{"formula": "wurtzite gallium(III) nitride", "sg": "P6_3mc, No. 186", "case": "complex of a substitutional Al impurity at the Ga site and a substitutional F impurity at the N site (Al_Ga–F_N), charge +1, spin 1/2, about Cs symmetry, nucleus: Ga with 3 N at 1.94 Å, with the most spin", "xc": "r2SCAN on HSE06 geometries", "remark": "this charge is never the stable one; the isotropic part lacks core polarization; in a test radical the isotropic part was over 25% off the all-electron value", "A_iso(⁶⁹Ga) [MHz]": 1580, "axial hyperfine coupling constant b of ⁶⁹Ga (with A∥ = a + 2b) [MHz]": 80.0}
{"formula": "beta-Ga2O3", "sg": "C2/m", "case": "F on O's site next to Li on Ga's site, charge 0, spin 1/2, on the Ga site with 4 O at a mean 1.84 Å and the O site with 3 Ga at a mean 1.91 Å, about C1 symmetry, nucleus: Ga with 4 O at 1.82 to 1.86 Å, 3.31 Å from the atom with the most spin", "xc": "PBEsol on HSE06 geometries", "remark": "the isotropic part lacks core polarization", "A_iso(⁶⁹Ga) [MHz]": -21.7, "axial hyperfine coupling constant b of ⁶⁹Ga (with A∥ = a + 2b) [MHz]": 0.66}